Computed values

## YCuSn [No. 186]
r²SCAN results
occupation n_5p per Sn atom: 3.3
normalized first moment of the occupied Sn 5p projected density of states about EF: -2.72 eV

## parahopeite (Zn3(PO4)2·4H2O)
r²SCAN results
occupation n_2p per O atom: 5.1
normalized first moment of the occupied O 2p projected density of states about the VBM: -3.21 eV

## ordered Ga0.5Al0.5N [No. 156]
r²SCAN results
occupation n_4s per Ga atom: 0.7
normalized first moment of the occupied Ga 4s projected density of states about the VBM: -7.13 eV
occupation n_4p per Ga atom: 1.0
normalized first moment of the occupied Ga 4p projected density of states about the VBM: -3.15 eV
occupation n_3p per Al atom: 0.8
normalized first moment of the occupied Al 3p projected density of states about the VBM: -3.23 eV

## ordered Cs0.25Na0.5Li0.25Cl [No. 63]
r²SCAN+rVV10 results
occupation n_5p per Cs atom: 6.0
normalized first moment of the occupied Cs 5p projected density of states about the VBM: -5.92 eV
occupation n_3p per Cl atom: 5.8
normalized first moment of the occupied Cl 3p projected density of states about the VBM: -0.85 eV

## Ni2Bi3Te [No. 12]
r²SCAN results
occupation n_5s per Te atom: 1.9
normalized first moment of the occupied Te 5s projected density of states about EF: -11.83 eV
occupation n_5p per Te atom: 4.2
normalized first moment of the occupied Te 5p projected density of states about EF: -3.72 eV

## Ba10N5AtBr4 [No. 166]
r²SCAN+rVV10 results
occupation n_4p per Br atom: 5.7
normalized first moment of the occupied Br 4p projected density of states about the VBM: -4.20 eV

## pseudowollastonite-type barium metagermanate
r²SCAN results
occupation n_2p per O atom: 5.2
normalized first moment of the occupied O 2p projected density of states about the VBM: -1.52 eV

## YAuGa3 [No. 119]
r²SCAN results
occupation n_4p per Ga atom: 2.4
normalized first moment of the occupied Ga 4p projected density of states about EF: -3.92 eV

## La3Fe4CmO12 [No. 6]
r²SCAN+U results
occupation n_5d per La atom: 1.2
normalized first moment of the occupied La 5d projected density of states about the VBM: -3.02 eV
occupation n_4f per La atom: 0.2
normalized first moment of the occupied La 4f projected density of states about the VBM: -2.10 eV
occupation n_3d per Fe atom: 5.7
normalized first moment of the occupied Fe 3d projected density of states about the VBM: -5.52 eV

## YbHfO3 [No. 62]
r²SCAN results
occupation n_5d per Yb atom: 0.9
normalized first moment of the occupied Yb 5d projected density of states about the VBM: -6.65 eV
occupation n_4f per Yb atom: 13.8
normalized first moment of the occupied Yb 4f projected density of states about the VBM: -0.09 eV
occupation n_5d per Hf atom: 1.8
normalized first moment of the occupied Hf 5d projected density of states about the VBM: -7.15 eV

## ordered ScPd2Ga0.5Al0.5 [No. 123]
r²SCAN results
occupation n_4p per Ga atom: 2.5
normalized first moment of the occupied Ga 4p projected density of states about EF: -3.05 eV
occupation n_3p per Al atom: 2.4
normalized first moment of the occupied Al 3p projected density of states about EF: -3.11 eV

## Cs2SiAs2 [Ibam]
r²SCAN+rVV10 results
occupation n_5p per Cs atom: 5.9
normalized first moment of the occupied Cs 5p projected density of states about the VBM: -9.64 eV
occupation n_3p per Si atom: 2.5
occupation n_4s per As atom: 1.7
normalized first moment of the occupied As 4s projected density of states about the VBM: -10.12 eV
occupation n_4p per As atom: 4.1

## Rb2KPaF8 [I-4m2]
r²SCAN results
occupation n_5f per Pa atom: 1.3
normalized first moment of the occupied Pa 5f projected density of states about the VBM: -1.34 eV
occupation n_2p per F atom: 5.5
normalized first moment of the occupied F 2p projected density of states about the VBM: -1.13 eV

## Ba3Cu4Si4 [No. 12]
r²SCAN results
occupation n_5p per Ba atom: 6.0
normalized first moment of the occupied Ba 5p projected density of states about EF: -13.20 eV
occupation n_3d per Cu atom: 9.7
normalized first moment of the occupied Cu 3d projected density of states about EF: -3.07 eV
occupation n_3p per Si atom: 3.6
normalized first moment of the occupied Si 3p projected density of states about EF: -2.17 eV

## CaSi(PO4)2 [No. 12]
r²SCAN results
occupation n_3p per Si atom: 1.0
normalized first moment of the occupied Si 3p projected density of states about the VBM: -7.38 eV
occupation n_3p per P atom: 1.1
normalized first moment of the occupied P 3p projected density of states about the VBM: -5.66 eV
occupation n_2p per O atom: 5.1
normalized first moment of the occupied O 2p projected density of states about the VBM: -3.24 eV

## Ca3Ga2Ge2 [No. 71]
r²SCAN results
occupation n_4p per Ge atom: 3.7
normalized first moment of the occupied Ge 4p projected density of states about EF: -2.31 eV